First-principles data

formula; space group; functional; result
RhPd12Au3; P4/mmm; r2SCAN meta-GGA; N(EF) including spin-orbit coupling 1.12 per eV per atom
Ag3Sn; Pm-3m; r2SCAN meta-GGA; N(EF) including spin-orbit coupling 0.30 per eV per atom
Ti3IrTe6; R-3; r2SCAN meta-GGA; N(EF) including spin-orbit coupling 0.51 per eV per atom
Rb3AgSn2Cl9; P-3m1; r2SCAN+rVV10; N(EF) including spin-orbit coupling 0.23 per eV per atom
Pd2PtSn; P4/mmm; r2SCAN meta-GGA; N(EF) including spin-orbit coupling 0.23 per eV per atom
ScW2Mo8; C2/m; r2SCAN meta-GGA; N(EF) including spin-orbit coupling 0.50 per eV per atom
La2Pt6ZnB; R-3m; r2SCAN meta-GGA; "N(EF) including spin-orbit coupling 0.30 per eV per atom; cohesive energy per atom with spin-orbit coupling (SOC) 5.55 eV/atom"
ScW3B4; Pmm2; r2SCAN meta-GGA; "N(EF) including spin-orbit coupling 0.21 per eV per atom; cohesive energy per atom with spin-orbit coupling (SOC) 6.94 eV/atom"
ScPt6Sb; P4/mmm; r2SCAN meta-GGA; N(EF) including spin-orbit coupling 0.38 per eV per atom
Sr2GaBiAs; P21/m; r2SCAN+rVV10; N(EF) including spin-orbit coupling 0.43 per eV per atom
NbMnAu2; P4/mmm; r2SCAN meta-GGA; N(EF) including spin-orbit coupling 0.56 per eV per atom
Mn2Pd9Bi; P4/mmm; r2SCAN meta-GGA; N(EF) including spin-orbit coupling 0.64 per eV per atom
Hf3Mn2Ga6; Pmmn; r2SCAN meta-GGA; N(EF) including spin-orbit coupling 0.50 per eV per atom
CsRb2OsBr8; P-1; r2SCAN+rVV10; N(EF) including spin-orbit coupling 0.50 per eV per atom
TiIrPdCu; F-43m; r2SCAN meta-GGA; N(EF) including spin-orbit coupling 0.27 per eV per atom
NiPtO2; R-3m; r2SCAN+U; N(EF) including spin-orbit coupling 0.37 per eV per atom